DFT results

bilayer WSSe in AbA/AbA stacking with the Se planes facing (bottom layer S-W-Se, top layer Se-W-S, read upward), out-of-plane pressure of 1 GPa, stacking labeled bottom to top, anions in uppercase by DFT-LDA (remark: not checked against measurements) → enthalpy relative to AbA BcB stacking 96.78 meV per unit cell, interlayer separation measured between the facing planes of atoms 3.651 angstrom
amorphous form of HfOF₂, reaction Hf* + F* + SiH4(g) → HfH* + SiH3F(g) at a top Hf atom (originally bonded to 6 F), periodic surface cell, 1.39 nm² in area by HSE06-D3(BJ)//r²SCAN+rVV10 (remark: not checked against measurements; one site of one small amorphous model) → reaction energy for uptake of the ligand 0.98 eV
O-vacancy–H complex near the interface of Hf₀.₅Zr₀.₅O₂ on SiO₂ on Si(001), 0.1 Å into the amorphous SiO2 from interface 2, the first interface of SiO2 with Hf0.5Zr0.5O2 by HISS (remark: one site in one model; shallow levels aren't counted) → charge state stable for all Fermi levels in the Si band gap 1 e
interstitial O defect in the near-interface region of an amorphous SiO₂/monolayer MoS₂ stack, 7.8 Å deep in a-SiO₂ from interface 2, 1 O + 1 Si bonded in charge state 0, 2 Si bonded in charge state -2 by HSE06+D3(BJ) (remark: one site in one model; a metastable level; this method missed its lab check) → trap energy above the valence band of 1L MoS₂, 0/-1 transition 1.24 eV, (0/-1) transition level below the conduction band minimum of monolayer MoS₂ 0.88 eV, defect level (0/-1) above EV of a-SiO₂ 3.98 eV, separation between the amorphous SiO₂ conduction-band edge and the 0/-1 trap level, EC − Et 3.50 eV, trap energy above the valence band of 1L MoS₂, -1/-2 transition 0.82 eV, (-1/-2) transition level below the conduction band minimum of monolayer MoS₂ 1.30 eV
interstitial P in the Pd(100) subsurface, P areal density 1.6 nm⁻², energetically preferred site between 2.15 and 4.3 Å deep by RPBE on rescaled rev-vdW-DF2 geometries (remark: the same calculation in rev-vdW-DF2 missed its lab check on pure metals) → energy change on absorbing one phosphorus atom from PH₃ gas, leaving 3/2 H₂ in the gas phase (negative if energy is released) -1.26 eV, E_rel with respect to P_ads 1.21 eV
Si, Bi(Si)-Au(Si), charge +1, spin 3/2, about C3v symmetry, nucleus: Au with 3 Si at 2.41 Å and 1 Bi at 2.75 Å, part of the defect and with the most spin by HSE (remark: transition-metal guests' couplings missed their lab check; the ground state is unsure; the orbital term is left out, and may be large) → principal component of the ¹⁹⁷Au HFC tensor with the smallest absolute value 6.07 MHz, ¹⁹⁷Au principal hyperfine coupling constant of intermediate magnitude 19.8 MHz, ¹⁹⁷Au principal hyperfine coupling constant of largest magnitude 19.8 MHz, core contribution to the ¹⁹⁷Au Fermi-contact term (A1c) -3.81 MHz
α-cristobalite SiO2(101) with 4.9 single silanols per nm², band of the bend of OH bonded to Si (mixed with the Si-O stretch of OH bonded to Si; motion of the slab's own bonds; the higher in wavenumber of 2 such; 2 modes per cell) at the reacting site before the step Al-O-H* + HfCl4 → Al-O-HfCl3* + HCl (earlier: AlMe3 monomer binds at O-H and loses Me as CH4, then H2O replaces the grafted group's Me with OH, releasing CH4 (twice)), 1.6 nm² cell by GGA-PBEsol (remark: not checked against measurements; rough, from few k-points) → IR intensity per cell summed over both in-plane directions 200 km/mol
WS₂, recoil event initiated on the sulfur sublattice, 2H, 3-fold W-coordinated, 150 atoms at 0 K, r2SCAN+rVV10 cell, knock-on direction ~3° off [0001], 47° off a bond direction, 0.2 Å miss distance to the S atom 3.1 Å downstream, E_PKA = 35.7 eV, one trajectory by r²SCAN molecular dynamics (remark: may be off, as a trajectory didn't conserve energy well) → potential energy relative to the perfect crystal at 38.94 fs 14.26 eV, potential energy relative to the perfect crystal at 59.87 fs 20.04 eV, potential energy relative to the perfect crystal at 87.72 fs 24.75 eV, potential energy relative to the perfect crystal at 132.47 fs 22.97 eV, potential energy relative to the perfect crystal at 196.49 fs 21.59 eV, potential energy relative to the perfect crystal at 296.44 fs 22.65 eV